DFT results

At the r2SCAN+rVV10 level, a surface O atom (bonded to 3 Mo, and to Hf of the adsorbate; 0.1 Å above the adsorbate-free surface's top heavy atom; one of 2 alike) beside intact adsorbed HfCl4 on Mo(110)-(2×1)-O (θ = 1/2, 3-fold hollow sites) (surface coverage 0.89 nm⁻²) (remark: at best metastable, as a reacted form is lower) shows a smallest bonded O–Mo distance of 2.11 Å, a longest O–Mo bond length of 2.14 Å and a bond length between surface O and adsorbate Hf of 2.19 Å.